Calculated properties

We ran ωB97M-V/SMD//B3LYP-D4 with no outer waters on the monoanion [Au(NO₃)₂]⁻ in water solution (linear, singlet, ligand bound by 2 O; ligand, in any protonation state: nitrate) and found that its intrinsic atomic orbital charge on Au is 0.57 e and its mean intrinsic atomic orbital charge per NO3 ligand is -0.79 e.